{"formula": "MgTi4InC2", "sg": "#187", "case": "Au dopant on a Mg site, 1 in 4", "xc": "AM05", "remark": "doubtful: it includes the strain energy of another functional's geometry", "energy of substitution [eV]": -1.0}
{"formula": "(100)-oriented Mg2ZnN2 surface", "sg": "#139", "case": "4.7 Å film", "xc": "HSE", "electron work function [eV]": 3.8}
{"formula": "(0001)-oriented Hg surface", "sg": "#194", "case": "13.3 Å film", "xc": "HSE", "remark": "doubtful: it includes the strain energy of another functional's geometry", "surface energy per unit area [J m-2]": 0.2}
{"formula": "CaMg2Cu4", "case": "(100) thin film, about 13 Å thick (on the ordered crystal's own axes)", "xc": "r²SCAN", "computed band gap [eV]": 0.0}
{"formula": "Mo2ReS5Te", "sg": "#8", "case": "Bi dopant on a Te site, 1 in 4", "xc": "HSE06+D3(BJ)", "density of electronic states g(E) within roughly 0.4 eV on either side of the Fermi level [states/eV per atom]": 0.148}
{"formula": "(001)-oriented NbRu6Al5 surface", "sg": "#71", "case": "6.4 Å film", "xc": "GGA-PBEsol", "density of electronic states g(E) within roughly 0.2 eV on either side of the Fermi level [states/eV per atom]": 0.856}
{"formula": "NaTl2AlF6", "sg": "Fm-3m", "case": "(110) surface, 5.9 Å film", "xc": "vdW-DF3-opt2", "ionization energy [eV]": 7.1}
{"formula": "SnHg3Mg4S6Te2", "sg": "#107", "xc": "PET-OMat-S (machine-learned potential)", "G_VRH [GPa]": 10.96, "Young's modulus (Voigt–Reuss–Hill average) [GPa]": 30.19, "highest zone-center phonon frequency of the computed cell [cm-1]": 345.3, "excess enthalpy over a mechanical mixture of P4mm Hg2Mg2S3Te and P4mm Sn2Mg2S3Te [meV per atom]": 16.78, "Poisson's ratio νH in the Hill approximation": 0.378}
{"formula": "Sc4AsTe4", "sg": "C2/m", "case": "neutral Te vacancy (4-fold site), 27-atom cell, from the pure elements", "xc": "rev-vdW-DF2", "remark": "doubtful: it includes the strain energy of another functional's geometry", "formation energy [eV]": 3.3}
{"formula": "Cd4HgSeTe4", "sg": "Imm2", "xc": "GGA-PBEsol", "formation energy per atom [eV/atom]": -0.4}
{"formula": "MgCuVO4", "sg": "#63", "case": "P dopant on an O site (4-fold site), 1 in 16", "xc": "r²SCAN+rVV10", "energy of substitution [eV]": 5.4}
{"formula": "NbCoAs", "sg": "Pnma", "xc": "GGA-PBEsol", "density of electronic states g(E) within roughly 0.4 eV on either side of the Fermi level [states/eV per atom]": 0.761}
{"formula": "(110)-oriented PtGaAl4 surface", "sg": "#141", "case": "8.4 Å film", "xc": "r²SCAN", "surface energy per unit area [J m-2]": 1.4}
{"formula": "(11-20)-oriented CoAg surface", "sg": "#156", "case": "5.4 Å film", "xc": "HSE12", "remark": "doubtful: it includes the strain energy of another functional's geometry", "surface energy per unit area [J m-2]": 1.2}
{"formula": "Zr6RuTe2", "sg": "#157", "case": "neutral native Te interstitial, 27-atom cell, from the pure elements", "xc": "r²SCAN", "formation energy [eV]": 2.6}
{"formula": "PtCuAl4", "sg": "C2/m", "case": "(001) surface, 14.1 Å film", "xc": "GGA-PBEsol", "surface energy per unit area [J m-2]": 1.9}
{"formula": "Co5Ag3", "sg": "P2/m", "case": "neutral Co vacancy (site 2 of 3), 32-atom cell", "xc": "GGA-PBEsol", "average displacement of first-nearest-neighbor atoms away from the defect site [angstrom]": -0.007, "greatest distance moved by any host atom [angstrom]": 0.145}
{"formula": "(10-10)-oriented Sr2CdO3 surface", "sg": "#164", "case": "6.1 Å film", "xc": "SCAN+rVV10", "remark": "doubtful: the cells may differ in a second way, such as a distortion that only some of them made, so their differences needn't come from the stated change", "conduction band minimum below the vacuum level [eV]": 2.7}
{"formula": "Nb4W3", "sg": "Cm", "case": "(010) surface, 8.0 Å film", "xc": "HSE", "remark": "doubtful: it includes the strain energy of another functional's geometry", "surface energy per unit area [J m-2]": 3.3}
{"formula": "WSb2S", "sg": "#12", "xc": "N12", "density of electronic states g(E) within roughly 0.2 eV on either side of the Fermi level [states/eV per atom]": 0.168}
{"formula": "Y2CuAl3", "sg": "#156", "xc": "HSE", "computed band gap [eV]": 0.0}
{"formula": "Mg3CdZn2S6", "sg": "#160", "case": "O dopant on a S site (site 5 of 6), 1 in 18", "xc": "SevenNet-l3i5 (machine-learned potential)", "energy of substitution [eV]": -0.9}
{"formula": "Y2SSe2", "sg": "Cmcm", "case": "Te substituting for S, 1 in 6", "xc": "HSE", "computed largest spacing between adjacent energy levels near the Fermi level [eV]": 1.178, "computed E_LUMO − E_HOMO [eV]": 1.178}
{"formula": "CeNi2Ge2", "sg": "I4/mmm", "xc": "GGA-PBEsol", "volume [Å3/atom]": 16}
{"formula": "In4Al4As3Sb5", "sg": "#8", "case": "neutral Sb-on-As antisite defect (site 1 of 2), 32-atom cell", "xc": "HSE", "computed largest spacing between adjacent energy levels near the Fermi level [eV]": 0.963, "computed E_LUMO − E_HOMO [eV]": 0.963}
{"formula": "ZrV4W", "sg": "#216", "xc": "TASK", "density of electronic states g(E) within roughly 0.4 eV on either side of the Fermi level [states/eV per atom]": 1.219}
{"formula": "(11-20)-oriented BaSrAu4 surface", "sg": "#191", "case": "7.1 Å film", "xc": "PBEsol+D3(BJ)", "remark": "doubtful: it includes the strain energy of another functional's geometry", "surface energy per unit area [J m-2]": 1.3}
{"formula": "Zr5VRu4", "sg": "P4/mmm", "case": "(110) surface, 6.8 Å film", "xc": "GGA-PBEsol", "remark": "doubtful", "electron work function [eV]": 4.3}
{"formula": "SrRuFeO6", "sg": "P312", "xc": "PBEsol+DMFT", "largest long-lived d-shell local moment in the paramagnetic state [μ_B]": 2.890, "largest instantaneous d-shell magnetic moment [μ_B]": 3.136}
{"formula": "ZrMoO4", "sg": "#65", "xc": "PBEsol+SOC", "density of electronic states g(E) within roughly 0.2 eV on either side of the Fermi level [states/eV per atom]": 0.342, "maximum spin magnetic moment on a single atom [μ_B]": 1.672, "maximum absolute site-resolved orbital moment m_orb [μ_B]": 0.086}
{"formula": "MgLaNi2P2", "sg": "#164", "xc": "HSE", "remark": "doubtful: it includes the strain energy of another functional's geometry", "formation energy per atom [eV/atom]": -1.0}
{"formula": "Ti3Ir2PdZnIn2", "sg": "#38", "xc": "MS2", "density of electronic states g(E) within roughly 0.4 eV on either side of the Fermi level [states/eV per atom]": 0.550}